Simulation summary

m-ZrO<sub>2</sub> (001) slab in vacuum (P21/c, 4 cation layers), each surface carrying 2 added H<sub>2</sub>O per 27 Å² by r2SCAN+rVV10 (remark: not checked against measurements) → interlayer spacing between cation layers 1 and 2 (numbered from the surface, averaged over both faces) 2.644 Å, interlayer spacing between cation layers 2 and 3 (numbered from the surface, averaged over both faces) 2.619 Å
freestanding (001)-oriented Hf<sub>0.5</sub>Zr<sub>0.5</sub>O<sub>2</sub> thin film 4 cation layers thick, cut from the ferroelectric orthorhombic Pca2_1 phase, polar c axis, alternating Hf and Zr planes, 2 O per 26 Å² cell on each surface replaced by 2 F apiece, surfaces labeled by the as-cut polarization by r2SCAN+rVV10 (remark: not checked against measurements; the film left that phase as it relaxed, and what it became depends on the search) → interplanar spacing of cation planes 1 and 2, indexed from the surface the polarization points toward 2.815 Å, interplanar spacing of cation planes 2 and 3, indexed from the surface the polarization points toward 2.333 Å, interplanar spacing of cation planes 3 and 4, indexed from the surface the polarization points toward 2.815 Å
m-HfO<sub>2</sub> (101) slab in vacuum (P21/c, 7 cation layers), clean surface by r2SCAN+rVV10 (remark: not checked against measurements) → interlayer spacing between cation layers 1 and 2 (numbered from the surface, averaged over both faces) 1.213 Å, interlayer spacing between cation layers 2 and 3 (numbered from the surface, averaged over both faces) 1.971 Å, interlayer spacing between cation layers 3 and 4 (numbered from the surface, averaged over both faces) 1.639 Å